Simulation summary

melt-quenched amorphous Ga₂O₃–GeO₂–ZnO (27.4 mol% Ga₂O₃, 38.2 mol% GeO₂, 34.4 mol% ZnO)
functional: r2SCAN+rVV10
remark: a learned potential made the glass; this method failed its lab check; its conductivities tend to be low
Allen-Feldman thermal conductivity at 300 K: 0.781 W/(m K)
thermal diffusivity at 300 K: 0.312 mm²/s

melt-quenched amorphous Ge₄₀S₃₃Te₂₇
functional: r2SCAN+rVV10
remark: a learned potential made the glass; this method failed its lab check; its conductivities tend to be low
Allen-Feldman thermal conductivity (600 K): 0.164 W/(m K)

melt-quenched amorphous SiO₂–ZrO₂–B₂O₃ (74.3 mol% SiO₂, 20.9 mol% ZrO₂, 4.7 mol% B₂O₃)
functional: r²SCAN
remark: a learned potential made the glass
static dielectric constant: 5.325

melt-quenched amorphous C₂₈H₆N₁₅Si₅₁ (2.191 g/cm3)
functional: r2SCAN+rVV10
remark: a learned potential made the glass
harmonic heat capacity (100 K): 0.203 J/(g K)
harmonic heat capacity (150 K): 0.376 J/(g K)
harmonic heat capacity (200 K): 0.532 J/(g K)
harmonic heat capacity (250 K): 0.662 J/(g K)
harmonic heat capacity (300 K): 0.768 J/(g K)
harmonic heat capacity (400 K): 0.917 J/(g K)

melt-quenched amorphous Hf₃₃.₃₃O₆₆.₆₇, point defect Auᵢ, mean of the individual site values
functional: HSE06
remark: this method missed its lab check; a learned potential made the glass
vertical level above valence band (charge +3 to +2): 3.27 eV
vertical level below conduction band (charge +3 to +2): 2.38 eV
vertical level above valence band (charge +2 to +3): 0.27 eV
vertical level below conduction band (charge +2 to +3): 5.38 eV
vertical level above valence band (charge +2 to +1): 3.09 eV
vertical level below conduction band (charge +2 to +1): 2.57 eV

melt-quenched amorphous Lu₂O₃–ZrO₂–Ta₂O₅ (33.1 mol% Lu₂O₃, 62.1 mol% ZrO₂, 4.8 mol% Ta₂O₅)
functional: r2SCAN+rVV10
remark: a learned potential made the glass
harmonic heat capacity (500 K): 0.379 J/(g K)
harmonic heat capacity (600 K): 0.390 J/(g K)

melt-quenched amorphous N₁₈.₁₈O₄₅.₄₅Si₃₆.₃₆, point defect Hᵢ
functional: HSE06
remark: this method missed its lab check in oxides; a learned potential made the glass; HSE06 spreads holes too much in silica; only 2 of 6 sites gave a value
standard deviation over sites of the vertical level above valence band (charge -1 to 0): 0.16 eV

melt-quenched amorphous ZnO–GeO₂–SnO₂ (46 mol% ZnO, 29 mol% GeO₂, 25 mol% SnO₂)
functional: r2SCAN+rVV10
remark: a learned potential made the glass; this method failed its lab check; its conductivities tend to be low
Allen-Feldman thermal conductivity (600 K): 0.846 W/(m K)